Simulation summary

Hf2 Li1 N3 (Cmcm, #63) | HSE06 hybrid DFT | calculated least direct gap: 1.82 eV | density: 8.45 g/cm³
cubic BaZrO3 (Pm-3m) | HSE06 hybrid DFT | calculated least direct gap: 4.98 eV | density: 6.23 g/cm³ | energy above competing phases: -48 meV/atom; vs observed: smallest direct gap 5.3 eV (cubic perovskite, Gamma-Gamma), density 6.26 g/cm³ (cubic, theoretical (X-ray) density)
strontium selenogallate (I422, #97) | HSE06 hybrid DFT | calculated least direct gap: 2.98 eV
H4 K4 Pd1 Te1 (C2/m, #12) | HSE06 hybrid DFT | calculated least direct gap: 2.97 eV